ZrTi2Ag in P4/mmm
functional: r²SCAN
shear elastic modulus: 44.4 GPa
Young's modulus of elasticity: 114 GPa
Poisson's ratio ν: 0.29
mass per unit volume: 6.51 g/cm^3
K: 89.9 GPa
Ranganathan–Ostoja-Starzewski anisotropy index: 2.0